At the LAK with a full core hole on r2SCAN geometries level, an O atom (neighbours Ga at 1.84 Å (which has 4 O), Zn at 1.89 Å (4 O), Zn at 1.94 Å (4 O)) in a-GaZnO (Ga:Zn = 1:2) (defect-free, quenched sample 5, 1 eV broadening, energy scale calibrated to ZnO's measured peak) (remark: such values missed their lab check; a learned potential made the glass) shows an oxygen K-edge photoabsorption onset (defined by σ reaching 0.25 Mb) of 532.16 eV, an O K-edge absorption centroid position in the 528–548 eV window of 538.44 eV, a X-ray absorption peak energy Ep (O K edge, 1st of 3 peaks) of 534.4 eV, an energy of the 2nd of 3 maxima in the oxygen K-edge X-ray absorption spectrum of 536.2 eV and a hν at O K-edge XAS peak 3 of 3 of 542.6 eV. According to r2SCAN with a full core hole, an O atom (neighbours Ga at 1.81 Å (which has 4 O), In at 2.11 Å (5 O), In at 2.16 Å (6 O)) in non-crystalline In–Ga–Zn oxide with [In]:[Ga]:[Zn] = 3:2:1 (defect-free, quenched sample 3, 1 eV broadening, energy scale calibrated to ZnO's measured peak) (remark: such values missed their lab check; a learned potential made the glass) has an oxygen K-edge photoabsorption onset (defined by σ reaching 0.25 Mb) of 531.98 eV, an O K-edge absorption centroid position in the 528–548 eV window of 538.32 eV, a X-ray absorption peak energy Ep (O K edge, 1st of 4 peaks) of 534.0 eV, an energy of the 2nd of 4 maxima in the oxygen K-edge X-ray absorption spectrum of 537.5 eV, a hν at O K-edge XAS peak 3 of 4 of 539.4 eV and an energy of the 4th of 4 peaks in the oxygen K-edge X-ray absorption spectrum of 543.5 eV. At the r2SCAN with a full core hole level, an O atom (neighbours Zn at 1.93 Å (which has 5 O), Zn at 1.95 Å (5 O), Ga at 1.98 Å (5 O), Zn at 2.36 Å (5 O)) in a-InGaZnO4 at a low density of 5.53 g/cm³ (defect-free, quenched sample 5, 1 eV broadening, energy scale calibrated to ZnO's measured peak) (remark: such values missed their lab check; a learned potential made the glass) shows an oxygen K-edge photoabsorption onset (defined by σ reaching 0.25 Mb) of 531.84 eV, an O K-edge absorption centroid position in the 528–548 eV window of 538.82 eV, a X-ray absorption peak energy Ep (O K edge, 1st of 3 peaks) of 533.9 eV, an energy of the 2nd of 3 maxima in the oxygen K-edge X-ray absorption spectrum of 539.1 eV and a hν at O K-edge XAS peak 3 of 3 of 542.2 eV. At the r2SCAN with a full core hole level, an O atom (neighbours Ga at 1.79 Å (which has 4 O), In at 2.06 Å (6 O)) in non-crystalline In–Ga–Zn oxide with [In]:[Ga]:[Zn] = 2:3:1 (defect-free, quenched sample 2, 1 eV broadening, energy scale calibrated to ZnO's measured peak) (remark: such values missed their lab check; a learned potential made the glass) shows an oxygen K-edge photoabsorption onset (defined by σ reaching 0.25 Mb) of 530.99 eV, an O K-edge absorption centroid position in the 528–548 eV window of 538.06 eV, a X-ray absorption peak energy Ep (O K edge, 1st of 3 peaks) of 533.7 eV, an energy of the 2nd of 3 maxima in the oxygen K-edge X-ray absorption spectrum of 539.4 eV and a hν at O K-edge XAS peak 3 of 3 of 546.7 eV. According to r2SCAN with a full core hole, an O atom (neighbours In at 2.07 Å (which has 5 O), In at 2.14 Å (6 O), In at 2.20 Å (6 O)) in a-InZnO (In:Zn = 2:1) (defect-free, quenched sample 5, 1 eV broadening, energy scale calibrated to ZnO's measured peak) (remark: such values missed their lab check; a learned potential made the glass) has an oxygen K-edge photoabsorption onset (defined by σ reaching 0.25 Mb) of 530.94 eV, an O K-edge absorption centroid position in the 528–548 eV window of 538.20 eV, a X-ray absorption peak energy Ep (O K edge, 1st of 2 peaks) of 533.2 eV and an energy of the 2nd of 2 maxima in the oxygen K-edge X-ray absorption spectrum of 538.6 eV. According to r2SCAN with a full core hole, an O atom (neighbours Ga at 1.84 Å (which has 4 O), Ga at 1.85 Å (4 O), Zn at 2.01 Å (4 O)) in amorphous In-Ga-Zn oxide (In:Ga:Zn = 1:1:2) (defect-free, quenched sample 7, 1 eV broadening, energy scale calibrated to ZnO's measured peak) (remark: such values missed their lab check; a learned potential made the glass) has an oxygen K-edge photoabsorption onset (defined by σ reaching 0.25 Mb) of 532.48 eV, an O K-edge absorption centroid position in the 528–548 eV window of 538.79 eV, a X-ray absorption peak energy Ep (O K edge, 1st of 4 peaks) of 534.7 eV, an energy of the 2nd of 4 maxima in the oxygen K-edge X-ray absorption spectrum of 537.1 eV, a hν at O K-edge XAS peak 3 of 4 of 544.6 eV and an energy of the 4th of 4 peaks in the oxygen K-edge X-ray absorption spectrum of 546.9 eV. According to r2SCAN with a full core hole, an O atom (of a hydroxyl; neighbours Ga at 1.91 Å (which has 4 O), Ga at 1.97 Å (5 O); H at 0.999 Å; 1.0 Å from the defect) at interstitial H (charge +1; as a hydroxyl; nearest metals Ga at 2.3 Å, Ga at 2.4 Å, Ga at 2.5 Å, In at 3.1 Å and In at 3.2 Å) in amorphous In-Ga oxide (In:Ga = 1:5) (1 eV broadening, energy scale calibrated to ZnO's measured peak) (remark: such values missed their lab check; a learned potential made the glass) has an oxygen K-edge photoabsorption onset (defined by σ reaching 0.25 Mb) of 534.18 eV, an O K-edge absorption centroid position in the 528–548 eV window of 539.55 eV, a X-ray absorption peak energy Ep (O K edge, 1st of 2 peaks) of 536.0 eV and an energy of the 2nd of 2 maxima in the oxygen K-edge X-ray absorption spectrum of 539.1 eV. According to LAK with a full core hole on r2SCAN geometries, an O atom (neighbours Zn at 1.90 Å (which has 4 O), Zn at 1.91 Å (4 O), Zn at 1.92 Å (4 O); 2.16 Å from the defect) at an O vacancy (charge 0; the missing O was bonded to 2 In and 2 Zn; nearest metals Zn at 2.1 Å, Zn at 2.2 Å, In at 2.3 Å, In at 2.6 Å and Zn at 3.3 Å) in a-InZnO (In:Zn = 1:2) (1 eV broadening, energy scale calibrated to ZnO's measured peak) (remark: such values missed their lab check; a learned potential made the glass) has an oxygen K-edge photoabsorption onset (defined by σ reaching 0.25 Mb) of 531.18 eV, an O K-edge absorption centroid position in the 528–548 eV window of 538.58 eV, a X-ray absorption peak energy Ep (O K edge, 1st of 3 peaks) of 533.3 eV, an energy of the 2nd of 3 maxima in the oxygen K-edge X-ray absorption spectrum of 536.1 eV and a hν at O K-edge XAS peak 3 of 3 of 538.2 eV. At the LAK with a full core hole on r2SCAN geometries level, an O atom (neighbours Ga at 1.86 Å (which has 4 O), Ga at 1.90 Å (4 O), Zn at 2.08 Å (4 O), Zn at 2.11 Å (4 O)) in amorphous Ga-Zn oxide (Ga:Zn = 2:1) (defect-free, quenched sample 2, 1 eV broadening, energy scale calibrated to ZnO's measured peak) (remark: such values missed their lab check; a learned potential made the glass) shows an oxygen K-edge photoabsorption onset (defined by σ reaching 0.25 Mb) of 532.90 eV, an O K-edge absorption centroid position in the 528–548 eV window of 538.87 eV, a X-ray absorption peak energy Ep (O K edge, 1st of 3 peaks) of 534.4 eV, an energy of the 2nd of 3 maxima in the oxygen K-edge X-ray absorption spectrum of 536.9 eV and a hν at O K-edge XAS peak 3 of 3 of 545.4 eV. According to r2SCAN with half a core hole, an O atom (of a hydroxyl; neighbours Ga at 1.87 Å (which has 4 O), In at 2.16 Å (5 O); H at 0.996 Å; 1.0 Å from the defect) at interstitial H (charge +1; as a hydroxyl; nearest metals Ga at 2.3 Å, Ga at 2.5 Å, In at 2.7 Å, In at 2.8 Å and Ga at 3.3 Å) in a-InGaO (In:Ga = 1:1) (1 eV broadening, energy scale calibrated to ZnO's measured peak) (remark: such values missed their lab check; a learned potential made the glass; includes a lasting rearrangement of the glass) has an oxygen K-edge photoabsorption onset (defined by σ reaching 0.25 Mb) of 533.49 eV, an O K-edge absorption centroid position in the 528–548 eV window of 540.38 eV and an energy position E_max of the only O K-edge XAS maximum of 541.2 eV. At the r2SCAN with half a core hole level, an O atom (neighbours Zn at 1.89 Å (which has 4 O), Zn at 1.90 Å (4 O), Zn at 1.91 Å (4 O)) in a-GaZnO (Ga:Zn = 1:1) (defect-free, quenched sample 3, 1 eV broadening, energy scale calibrated to ZnO's measured peak) (remark: such values missed their lab check; a learned potential made the glass) shows an oxygen K-edge photoabsorption onset (defined by σ reaching 0.25 Mb) of 531.91 eV, an O K-edge absorption centroid position in the 528–548 eV window of 538.77 eV, a X-ray absorption peak energy Ep (O K edge, 1st of 3 peaks) of 536.2 eV, an energy of the 2nd of 3 maxima in the oxygen K-edge X-ray absorption spectrum of 540.1 eV and a hν at O K-edge XAS peak 3 of 3 of 545.7 eV. According to r2SCAN with a full core hole, an O atom (neighbours Ga at 1.83 Å (which has 5 O), Ga at 1.90 Å (5 O), In at 2.23 Å (6 O)) in amorphous In-Ga oxide (In:Ga = 1:2) (defect-free, quenched sample 8, 1 eV broadening, energy scale calibrated to ZnO's measured peak) (remark: such values missed their lab check; a learned potential made the glass) has an oxygen K-edge photoabsorption onset (defined by σ reaching 0.25 Mb) of 532.55 eV, an O K-edge absorption centroid position in the 528–548 eV window of 538.68 eV, a X-ray absorption peak energy Ep (O K edge, 1st of 3 peaks) of 534.3 eV, an energy of the 2nd of 3 maxima in the oxygen K-edge X-ray absorption spectrum of 536.6 eV and a hν at O K-edge XAS peak 3 of 3 of 539.3 eV. According to LAK with a full core hole on r2SCAN geometries, an O atom (neighbours Ga at 1.85 Å (which has 4 O), Ga at 1.88 Å (4 O), Ga at 1.92 Å (5 O)) in amorphous Ga2O3 (defect-free, quenched sample 8, 1 eV broadening, energy scale calibrated to ZnO's measured peak) (remark: such values missed their lab check; a learned potential made the glass) has an oxygen K-edge photoabsorption onset (defined by σ reaching 0.25 Mb) of 533.12 eV, an O K-edge absorption centroid position in the 528–548 eV window of 538.71 eV, a X-ray absorption peak energy Ep (O K edge, 1st of 4 peaks) of 535.1 eV, an energy of the 2nd of 4 maxima in the oxygen K-edge X-ray absorption spectrum of 536.3 eV, a hν at O K-edge XAS peak 3 of 4 of 538.0 eV and an energy of the 4th of 4 peaks in the oxygen K-edge X-ray absorption spectrum of 546.9 eV. According to LAK with a full core hole on r2SCAN geometries, an O atom (neighbours Zn at 2.07 Å (which has 4 O), In at 2.10 Å (5 O), In at 2.27 Å (4 O), In at 2.29 Å (6 O); 1.7 Å from the defect) at an O vacancy (charge +2; the missing O was bonded to 2 In and 2 Zn; nearest metals In at 2.0 Å, In at 2.2 Å, Zn at 2.6 Å, Zn at 2.9 Å and Zn at 3.1 Å) in non-crystalline In–Ga–Zn oxide with [In]:[Ga]:[Zn] = 3:1:1 (1 eV broadening, energy scale calibrated to ZnO's measured peak) (remark: such values missed their lab check; a learned potential made the glass; includes a lasting rearrangement of the glass) has an oxygen K-edge photoabsorption onset (defined by σ reaching 0.25 Mb) of 531.12 eV, an O K-edge absorption centroid position in the 528–548 eV window of 538.26 eV, a X-ray absorption peak energy Ep (O K edge, 1st of 4 peaks) of 532.6 eV, an energy of the 2nd of 4 maxima in the oxygen K-edge X-ray absorption spectrum of 535.1 eV, a hν at O K-edge XAS peak 3 of 4 of 539.3 eV and an energy of the 4th of 4 peaks in the oxygen K-edge X-ray absorption spectrum of 544.7 eV. At the r2SCAN with half a core hole level, an O atom (neighbours Ga at 1.91 Å (which has 5 O), In at 2.06 Å (6 O), In at 2.14 Å (6 O)) in a-InGaO (In:Ga = 2:1) (defect-free, quenched sample 7, 1 eV broadening, energy scale calibrated to ZnO's measured peak) (remark: such values missed their lab check; a learned potential made the glass) shows an oxygen K-edge photoabsorption onset (defined by σ reaching 0.25 Mb) of 531.78 eV, an O K-edge absorption centroid position in the 528–548 eV window of 538.73 eV, a X-ray absorption peak energy Ep (O K edge, 1st of 3 peaks) of 533.8 eV, an energy of the 2nd of 3 maxima in the oxygen K-edge X-ray absorption spectrum of 535.8 eV and a hν at O K-edge XAS peak 3 of 3 of 540.1 eV. At the r2SCAN with a full core hole level, an O atom (neighbours Zn at 1.89 Å (which has 4 O), Zn at 1.95 Å (4 O), Zn at 1.98 Å (4 O), Zn at 2.05 Å (4 O); 3.9 Å from the defect) at an O vacancy (charge +2; the missing O was bonded to 2 In and 2 Zn; nearest metals In at 2.2 Å, Zn at 2.2 Å, In at 2.4 Å, Zn at 2.5 Å and Zn at 3.2 Å) in a-InZnO (In:Zn = 1:5) (1 eV broadening, energy scale calibrated to ZnO's measured peak) (remark: such values missed their lab check; a learned potential made the glass; the structure isn't a minimum in HSE06) shows an oxygen K-edge photoabsorption onset (defined by σ reaching 0.25 Mb) of 531.94 eV, an O K-edge absorption centroid position in the 528–548 eV window of 538.75 eV, a X-ray absorption peak energy Ep (O K edge, 1st of 2 peaks) of 535.5 eV and an energy of the 2nd of 2 maxima in the oxygen K-edge X-ray absorption spectrum of 544.0 eV. According to r2SCAN with a full core hole, the O atom (of those within 4 Å) whose 1s level changes most at an O vacancy (charge 0) in non-crystalline In–Ga–Zn oxide with [In]:[Ga]:[Zn] = 10:1:1 (remark: such values missed their lab check; a learned potential made the glass; some sites may ionize in a larger cell; some sites aren't minima in HSE06; some sites include a lasting rearrangement of the glass) has a site-averaged O K-edge XANES onset energy (26 sites, 0.25 Mb cross-section criterion, 1 eV broadening, energy scale aligned with the measured ZnO peak) of 531.29 eV, a min E_onset of the O K edge (26 sites, σ_abs = 0.25 Mb, broadening 1 eV, aligned to exp. ZnO peak) of 530.70 eV, an onset energy E_onset of the O K absorption edge at 0.25 Mb (largest of 26 site values, 1 eV broadening, calibrated against the measured ZnO peak) of 532.14 eV, a spread (1 s.d.) of the X-ray absorption onset at the oxygen K edge among 26 sites of 0.33 eV, a site-averaged oxygen K-edge X-ray absorption onset for the 4 atoms bound to 2 indium and 1 gallium (taken at 0.25 Mb after 1 eV broadening and calibration to the experimental peak of ZnO) of 531.52 eV and a site-averaged O K-edge XANES onset energy (6 sites with 3 In nearest neighbors, 0.25 Mb cross-section criterion, 1 eV broadening, energy scale aligned with the measured ZnO peak) of 531.02 eV. At the r2SCAN with half a core hole level, an O atom (neighbours Ga at 1.84 Å (which has 4 O), In at 2.01 Å (4 O), In at 2.31 Å (6 O)) in non-crystalline In–Ga–Zn oxide with [In]:[Ga]:[Zn] = 2:1:3 (defect-free, quenched sample 6, 1 eV broadening, energy scale calibrated to ZnO's measured peak) (remark: such values missed their lab check; a learned potential made the glass) shows an oxygen K-edge photoabsorption onset (defined by σ reaching 0.25 Mb) of 531.06 eV, an O K-edge absorption centroid position in the 528–548 eV window of 538.73 eV, a X-ray absorption peak energy Ep (O K edge, 1st of 3 peaks) of 535.3 eV, an energy of the 2nd of 3 maxima in the oxygen K-edge X-ray absorption spectrum of 538.3 eV and a hν at O K-edge XAS peak 3 of 3 of 545.6 eV. According to r2SCAN with a full core hole, an O atom (neighbours Zn at 1.99 Å (which has 4 O), In at 2.11 Å (6 O), In at 2.12 Å (5 O); 3.23 Å from the defect) at an O vacancy (charge 0; the missing O was bonded to 3 In and 1 Zn; nearest metals In at 2.0 Å, In at 2.2 Å, In at 2.5 Å, Zn at 3.3 Å and In at 3.5 Å) in a-InZnO (In:Zn = 5:1) (1 eV broadening, energy scale calibrated to ZnO's measured peak) (remark: such values missed their lab check; a learned potential made the glass; it may ionize in a larger cell) has an oxygen K-edge photoabsorption onset (defined by σ reaching 0.25 Mb) of 531.11 eV, an O K-edge absorption centroid position in the 528–548 eV window of 538.37 eV, a X-ray absorption peak energy Ep (O K edge, 1st of 4 peaks) of 532.7 eV, an energy of the 2nd of 4 maxima in the oxygen K-edge X-ray absorption spectrum of 538.4 eV, a hν at O K-edge XAS peak 3 of 4 of 542.3 eV and an energy of the 4th of 4 peaks in the oxygen K-edge X-ray absorption spectrum of 544.8 eV. At the LAK with a full core hole on r2SCAN geometries level, an O atom (neighbours Ga at 1.82 Å (which has 4 O), Ga at 1.87 Å (4 O), Zn at 2.26 Å (5 O)) in amorphous Ga-Zn oxide (Ga:Zn = 5:1) (defect-free, quenched sample 4, rearranged to a lower form, 1 eV broadening, energy scale calibrated to ZnO's measured peak) (remark: such values missed their lab check; a learned potential made the glass) shows an oxygen K-edge photoabsorption onset (defined by σ reaching 0.25 Mb) of 532.28 eV, an O K-edge absorption centroid position in the 528–548 eV window of 538.36 eV, a X-ray absorption peak energy Ep (O K edge, 1st of 2 peaks) of 534.5 eV and an energy of the 2nd of 2 maxima in the oxygen K-edge X-ray absorption spectrum of 546.1 eV. At the LAK with a full core hole on r2SCAN geometries level, an O atom (neighbours Ga at 1.82 Å (which has 4 O), Ga at 1.87 Å (4 O), In at 2.15 Å (5 O)) in non-crystalline In–Ga–Zn oxide with [In]:[Ga]:[Zn] = 1:3:2 (defect-free, quenched sample 7, 1 eV broadening, energy scale calibrated to ZnO's measured peak) (remark: such values missed their lab check; a learned potential made the glass) shows an oxygen K-edge photoabsorption onset (defined by σ reaching 0.25 Mb) of 532.46 eV, an O K-edge absorption centroid position in the 528–548 eV window of 538.78 eV, a X-ray absorption peak energy Ep (O K edge, 1st of 3 peaks) of 533.9 eV, an energy of the 2nd of 3 maxima in the oxygen K-edge X-ray absorption spectrum of 538.0 eV and a hν at O K-edge XAS peak 3 of 3 of 546.8 eV. According to r2SCAN with a full core hole, an O atom (neighbours Zn at 1.97 Å (which has 4 O), Zn at 2.09 Å (5 O), In at 2.10 Å (5 O), In at 2.18 Å (6 O)) in non-crystalline In–Ga–Zn oxide with [In]:[Ga]:[Zn] = 2:1:2 (defect-free, quenched sample 7, 1 eV broadening, energy scale calibrated to ZnO's measured peak) (remark: such values missed their lab check; a learned potential made the glass) has an oxygen K-edge photoabsorption onset (defined by σ reaching 0.25 Mb) of 531.68 eV, an O K-edge absorption centroid position in the 528–548 eV window of 538.55 eV, a X-ray absorption peak energy Ep (O K edge, 1st of 2 peaks) of 535.0 eV and an energy of the 2nd of 2 maxima in the oxygen K-edge X-ray absorption spectrum of 542.0 eV. At the LAK with a full core hole on r2SCAN geometries level, an O atom (neighbours Zn at 1.94 Å (which has 4 O), Zn at 2.00 Å (3 O), Zn at 2.00 Å (4 O), Zn at 2.13 Å (4 O); 2.59 Å from the defect) at an O vacancy (charge 0; the missing O was bonded to 4 Zn; nearest metals Zn at 1.6 Å, Zn at 1.8 Å, Zn at 1.9 Å, Zn at 2.1 Å and Zn at 3.5 Å) in a-InZnO (In:Zn = 1:3) (1 eV broadening, energy scale calibrated to ZnO's measured peak) (remark: such values missed their lab check; a learned potential made the glass) shows an oxygen K-edge photoabsorption onset (defined by σ reaching 0.25 Mb) of 531.52 eV, an O K-edge absorption centroid position in the 528–548 eV window of 538.42 eV, a X-ray absorption peak energy Ep (O K edge, 1st of 3 peaks) of 534.7 eV, an energy of the 2nd of 3 maxima in the oxygen K-edge X-ray absorption spectrum of 542.5 eV and a hν at O K-edge XAS peak 3 of 3 of 547.3 eV. According to r2SCAN with a full core hole, an O atom (of a hydroxyl; neighbours Zn at 1.96 Å (which has 4 O), Zn at 1.99 Å (4 O), In at 2.18 Å (4 O); H at 1.008 Å; 1.01 Å from the defect) at interstitial H (charge +1; as a hydroxyl; nearest metals Zn at 2.4 Å, Zn at 2.4 Å, In at 2.6 Å, Ga at 2.7 Å and In at 2.9 Å) in non-crystalline In–Ga–Zn oxide with [In]:[Ga]:[Zn] = 5:1:6 (1 eV broadening, energy scale calibrated to ZnO's measured peak) (remark: such values missed their lab check; a learned potential made the glass) has an oxygen K-edge photoabsorption onset (defined by σ reaching 0.25 Mb) of 533.87 eV, an O K-edge absorption centroid position in the 528–548 eV window of 539.63 eV and an energy position E_max of the only O K-edge XAS maximum of 539.5 eV.